DFT results

WC gives BeZnTe2(0 1 0) (Pmc2_1, orthorhombic) (21.4 Å film) (remark: doubtful: it includes the strain energy of another functional's geometry) a surface energy of 0.35 J/m².

HSEsol gives Hf2CrN3(0 0 1) (Immm, orthorhombic) (9.2 Å film) (remark: doubtful: it includes the strain energy of another functional's geometry) a surface energy of 3.14 J/m².

HSE06 hybrid DFT gives the (11-20) surface of Ba2ZnAl (R3m) (4.5 Å film) (remark: doubtful: it includes the strain energy of another functional's geometry) a surface energy of 0.48 J/m².

r²SCAN+D3(BJ)-ATM predicts that Zr4PdAu(1 1 0) (P4/mmm, tetragonal) (7.0 Å film) (remark: doubtful: it includes the strain energy of another functional's geometry) has a surface energy of 2.05 J/m².

PBEsol+U gives the (001) surface of UPO4Cl (Cmcm) (3.5 Å film) (remark: doubtful: it includes the strain energy of another functional's geometry) a surface energy of 0.63 J/m².

PET-OMAD-S (machine-learned potential) predicts that InSb(1 1 0) (P4_2/mnm, tetragonal) (8.4 Å film) has a surface energy of 0.85 J/m².

DFT-LDA gives V8Mo(1 0 0) (I4/mmm, tetragonal) (17.9 Å film) (remark: doubtful: it includes the strain energy of another functional's geometry) a surface energy of 2.89 J/m².

PET-OMAD-S (machine-learned potential) gives AuSn5Sb4(1 0 0) (I4/mmm, tetragonal) (6.4 Å film) a surface energy of 0.58 J/m².

PET-OMAD-S (machine-learned potential) predicts that full-Heusler Sr2AuBi(1 1 0) (5.6 Å film) has a surface energy of 0.47 J/m².

PET-OMat-S (machine-learned potential) gives ordered Sc0.25In0.5Al0.25N(1 0 0) (I-4, tetragonal) (12.0 Å film) a surface energy of 2.58 J/m².

r2SCAN meta-GGA gives HfTa2Ge2(1 0 0) (P4/mbm, tetragonal) (3.5 Å film) a surface energy of 2.42 J/m².

SCAN+rVV10 predicts that YPd2Si(10-10) (P6_3/mmc, hexagonal) (11.0 Å film) (remark: doubtful: it includes the strain energy of another functional's geometry) has a surface energy of 1.98 J/m².

r2SCAN meta-GGA predicts that Nb3W4(10-11) (R-3m, rhombohedral) (7.7 Å film) has a surface energy of 3.56 J/m².

r²SCAN+D3(BJ) gives the (100) surface of Cd4HgO5 (C2/m) (9.6 Å film) a surface energy of 1.88 J/m².

PET-MAD-S 1.6 (machine-learned potential) gives the (110) surface of B19 TiPt (Pmma) (8.2 Å film) a surface energy of 2.06 J/m².

DFT (PBEsol) gives Cu6Zn5Ge(0 0 1) (P2/m, monoclinic) (6.4 Å film) a surface energy of 1.24 J/m².

DFT (PBEsol) gives AuPd2InSn2(11-20) (P-3m1, trigonal) (4.6 Å film) a surface energy of 0.77 J/m².

HISS predicts that the (10-11) surface of Yb5Si3 (P63/mcm) (4.8 Å film) (remark: doubtful: it includes the strain energy of another functional's geometry) has a surface energy of 0.59 J/m².

SevenNet-l3i5 (machine-learned potential) predicts that Pb3O4(1 0 0) (Pbam, orthorhombic) (17.0 Å film) has a surface energy of 0.23 J/m².

DFT (PBEsol) predicts that Pd8SnSb2(1 0 0) (C2/m, monoclinic) (13.8 Å film) has a surface energy of 1.10 J/m².

r2SCAN meta-GGA predicts that FeNiCu2(1 1 0) (P4mm, tetragonal) (5.3 Å film) has a surface energy of 2.01 J/m².

vdW-DF gives YTaAl(1 0 0) (P4/nmm, tetragonal) (8.1 Å film) (remark: doubtful: it includes the strain energy of another functional's geometry) a surface energy of 1.59 J/m².

r2SCAN meta-GGA gives Co5Pt6Ni(0 0 1) (Immm, orthorhombic) (5.6 Å film) (remark: doubtful: it includes the strain energy of another functional's geometry) a surface energy of 2.11 J/m².

r²SCAN+SOC gives Pd4As(0 0 1) (P-42_1c, tetragonal) (11.3 Å film) (remark: doubtful: it includes the strain energy of another functional's geometry) a surface energy of 1.54 J/m².